Calculated properties

rev-vdW-DF2 run on H/Si(110) (H-capped everywhere but the reacting site), band of the scissor of SiH2 bonded to Cl and Ge (one mode per cell) at the reacting site before the step SiH2Cl* → SiH* + HCl(g) (at two bonded surface atoms (Ge-SiH2Cl and Ge-H)), A_cell = 1.3 nm² (remark: not checked against measurements) finished: IR intensity per cell with the field normal to the surface = 5.2 km/mol
HISS run on a Ga dangling bond (backed by three N) near the interface of Si3N4 on the polar faces of Al0.25Ga0.75N, 0.6 Å into the Al0.25Ga0.75N from interface 1, the metal face, (0001), of Al0.25Ga0.75N against Si3N4, total charge 0, reaction: Ga• + H2O → Ga-OH + H (remark: one path at one site in one model; the bonds that change differ from those named; a higher saddle may be missing; the products have a lower arrangement; not checked against measurements) finished: activation energy of the reverse reaction = 0.80 eV
rev-vdW-DF2 run on reaction TiCp(NH)Cl* → TiCpNCl* + H* on N/Ti-terminated TiN(100) (remark: this method puts whole depositions too far uphill) finished: reaction energy with each species adsorbed separately = 1.00 eV
PBEsol on r2SCAN+rVV10 geometries run on slab model of the tetragonal HfO2 (100) surface (P42/nmc, free-standing, 8 cation layers), Miller indices based on a 3.6 × 3.6 × 5.2 Å unit cell, relaxed in-plane lattice constants, areas taken before relaxation, unpassivated (remark: not checked against measurements; the film left that phase as it relaxed, and what it became depends on the search) finished: slab energy in excess of the bulk crystal divided by the total area of both surfaces = 0.752 J m⁻², relative energy with the bulk monoclinic (P21/c) phase set to zero = 350.6 meV per cation, vacuum-level difference ΔE_vac between the two sides (absolute value) = 0.00 eV
r2SCAN+rVV10 run on a rearranged form of bare β-Ga2O3(010), after adsorbing 7.3 H per nm², 1.37 nm² cell (remark: a rebuilt layer, which a real surface needn't reach) finished: average Bader charge, before surface modification, on surface Ga atoms that receive 1 added H = 1.91 e, post-modification mean Bader charge of surface Ga bound to 1 added H = 1.70 e, pre-modification average Ga–O back-bond distance (bonds that remain unbroken) at surface Ga sites that bind 1 added H = 1.925 Å, average backbond length to O after the modification for surface Ga bound to 1 of the added H (intact backbonds only) = 1.927 Å
DFT-r2SCAN run on amorphous InGaZnO4 of low density (5.24 g/cm³), O atom (neighbours Ga at 1.84 Å (which has 4 O), Zn at 1.86 Å (3 O), In at 2.17 Å (4 O); 2.33 Å from the defect) at an O vacancy (charge +1; the missing O was bonded to 1 In and 3 Zn; nearest metals In at 1.9 Å, Zn at 2.3 Å, Zn at 2.3 Å, Zn at 2.5 Å and Ga at 3.8 Å) (remark: not checked against measurements; a learned potential made the glass; this form is never the stable one in HSE06) finished: Fermi contact coupling A_iso of ¹⁷O = -82.0 MHz, principal ¹⁷O HFCC (smallest in magnitude) = -72.0 MHz, ¹⁷O hyperfine principal value (intermediate in magnitude) = -72.0 MHz, largest-magnitude ¹⁷O A-tensor principal component = -101 MHz
scalar-relativistic r2SCAN run on isolated neutral H–Sc diatomic system, spin treatment: unrestricted, state: lowest found finished: expectation value of S² at a separation of 0.05 Å = 6.00, expectation value of S² at a separation of 0.07 Å = 6.00, expectation value of S² at a separation of 0.1 Å = 6.00, expectation value of S² at a separation of 0.125 Å = 6.00, expectation value of S² at a separation of 0.15 Å = 6.00, expectation value of S² at a separation of 0.2 Å = 2.19
rev-vdW-DF2 run on the reaction Al(CH3)Br2* → AlBr2* + CH3* on Al-terminated γ-TiAl(110) (remark: this method puts whole depositions too far uphill) finished: reaction energy with each species adsorbed separately = 0.26 eV
BEEF-vdW + harmonic transition-state theory on rescaled rev-vdW-DF2 geometries and vibrations run on inward diffusion of N at the Ta(110) surface, 1.6 N atoms/nm², from its most stable site up to 2.15 Å deep to that 2.15 to 4.3 Å deep finished: log₁₀(k/s⁻¹) at 200 °C = -3.1, log₁₀(k/s⁻¹) at 300 °C = -0.3, log₁₀(k/s⁻¹) at 400 °C = 1.7
ωB97X-D3(BJ) run on transition state of the gas-phase protolysis Rh(Me-amd)(CO)2 + HCl → RhCl(CO)2 + HMe-amd, singlet path; HMe-amd: N,N'-dimethylacetamidine, Me-amd: N,N'-dimethylacetamidinate finished: r(H–N) for the bond being formed = 1.16 Å, Mayer bond order of the forming H-N bond = 0.54
ωB97M-V//ωB97X-D3(BJ) run on gas-phase dissociation GaMe(NHMe)⁺ → GaMe + NHMe⁺ (rearranged) (remark: not checked against measurements) finished: reaction energy for dissociation at 0 K = 1.54 eV
r2SCAN+rVV10//rev-vdW-DF2 run on reaction NiCp(NO)(g) + Si2H6(g) → NiSi2(s) + CpH(g) + 5/2 H2(g) + NO(g) (remark: this method missed its lab check, putting depositions too far uphill) finished: reaction energy (electronic) = -0.73 eV, ΔrG at 200 °C, pi = 1 bar for every gas = -2.17 eV, ΔrG at 300 °C, pi = 1 bar for every gas = -2.45 eV, ΔrG at 400 °C, pi = 1 bar for every gas = -2.73 eV
HISS run on O vacancy with 2 La in place of 2 Hf beside it near the interface of monoclinic HfO2(001) on amorphous SiO2, m-HfO2 side of interface 1, defect-interface separation 0.7 Å (remark: one site in one model; shallow levels aren't counted) finished: lowest-energy charge state with the Fermi level at the valence-band maximum of monoclinic HfO2 = 2 e, defect charge state favoured when the Fermi level sits at the conduction-band minimum of m-HfO2 = -2 e
DFT (LDA) run on Ti-doped t-HfO2 (P42/nmc, 6.25% Ti on cation sites), Hf30Ti2O64 SQS supercell, one configuration, matched to the polar phase's (111) plane at -1% biaxial strain, own lowest-energy orientation (remark: the same calculation in r2SCAN+rVV10 missed its lab check; the tetragonal cell is distorted, and is tetragonal only on average) finished: energy difference from the polar Pca2_1 film, E − E_film(Pca2_1) = 46.7 meV per formula unit
DFT-r2SCAN run on Cu (Fm-3m, cubic), Li replacing Cu at the coherent twin interface with (111) twin plane finished: QTAIM charge of Li in the site adjacent to the fault plane = 0.84 e, shortest interatomic distance from Li at the site adjacent to the fault plane (closest site) = 2.541 Å, Bader charge of Li far from the fault = 0.84 e, distance between Li and its closest neighboring atom, far from the fault = 2.538 Å, relaxation volume far from the fault = 0.4 Å3
scalar-relativistic PBE0 run on isolated neutral La–W diatomic system, lowest state found, head-on (180° c.m. scattering), c.m. energies (remark: not checked against measurements) finished: minimum approach distance at an energy of 1000 eV = 0.757 Å, minimum approach distance at an energy of 3000 eV = 0.560 Å
scalar-relativistic MP2 run on isolated neutral Pd–Ba diatomic system, lowest state found, head-on (180° c.m. scattering), c.m. energies (remark: not checked against measurements) finished: minimum approach distance at an energy of 1 eV = 1.877 Å, minimum approach distance at an energy of 3 eV = 1.806 Å, minimum approach distance at an energy of 10 eV = 1.657 Å, minimum approach distance at an energy of 30 eV = 1.462 Å, minimum approach distance at an energy of 100 eV = 1.212 Å, minimum approach distance at an energy of 300 eV = 0.981 Å
LC-ωPBE run on a Si dangling bond (backed by three O) near the interface of SiO2 on Si(110), 4.3 Å into the amorphous SiO2 from interface 2, total charge 0, reaction: Si• + H2 → Si-H + H (remark: one path at one site in one model; the products have a lower arrangement; the same calculation in HSE06 missed its lab check) finished: activation energy of the reverse reaction = 0.17 eV
transition-state theory with Eckart tunneling on ωB97M-V//ωB97X-D3(BJ) run on gas-phase silylation Ta((CH3)3CN)(N(CH3)2)3 + SiH4 → Ta((CH3)3CN)(N(CH3)2)2(SiH3) + HN(CH3)2 (remark: not checked against measurements) finished: base-10 logarithm of the limiting high-pressure rate constant k∞ in cm³ molecule⁻¹ s⁻¹ at 100 °C = -30.2, base-10 logarithm of the limiting high-pressure rate constant k∞ in cm³ molecule⁻¹ s⁻¹ at 200 °C = -26.5, base-10 logarithm of the limiting high-pressure rate constant k∞ in cm³ molecule⁻¹ s⁻¹ at 300 °C = -24.0, base-10 logarithm of the limiting high-pressure rate constant k∞ in cm³ molecule⁻¹ s⁻¹ at 400 °C = -22.2
r2SCAN with HSE06 band edges run on 4H-CSi, Zr_C, Wyckoff 2a site, 4-fold coordinated by Si, mean neighbour distance 1.89 Å (remark: less sure for a partly filled d or f shell; an unsure finite-size correction; the host's gap may be too narrow) finished: (3+/2+) defect level above the top of the valence band = 0.98 eV, (3+/2+) defect level below the bottom of the conduction band = 2.16 eV
a collision-limit estimate on CCSD(T)//PBE0-D3(BJ) run on gas-phase reaction SbMe2(SiH3) → SbMe2 + SiH3 (remark: not checked against measurements) finished: log10(k∞,max/s⁻¹) at 200 °C = -8.6, log10(k∞,max/s⁻¹) at 300 °C = -4.0, log10(k∞,max/s⁻¹) at 400 °C = -0.8
rev-vdW-DF2 run on SiH3I(ads) on TiSi(210) (Si-term., b < c < a) (remark: this method missed its lab check on binding energies) finished: free energy of adsorption with harmonic vibrational contributions at 200 °C and 10 Pa = -0.53 eV, free energy of adsorption with harmonic vibrational contributions at 300 °C and 10 Pa = -0.27 eV, free energy of adsorption with harmonic vibrational contributions at 400 °C and 10 Pa = -0.01 eV
LAK run on NiGe2 (Cmce), r2SCAN structure, axes c < b < a finished: mean Fermi velocity vF = 7.04 ×10⁵ m/s
RPBE//rev-vdW-DF2 run on the reaction CH3CH2CH2CH2* → CH3CH2CH2CH* + H* on Al/Rh-terminated RhAl(110) finished: intrinsic activation energy of the surface step, from the adsorbed reactant = 0.64 eV